Calculated properties

Compound & Symmetry & System & Functional & Result \\
\hline
In2GaAl3Sb6 & P1 & Pb substituting for Al (site 1 of 2), 1 in 9 & HSE06 hybrid DFT & calculated largest energy gap near the Fermi level 0.723 eV; calculated electronic gap between occupied and empty levels 0.000 eV \\
trigonal BaSi2 & P-3m1 & Ta substituting for Ba, 16.7% Ta & WC & near-Fermi-level density of states (DOS, window half-width ≈ 0.4 eV) 0.477 states/eV per atom \\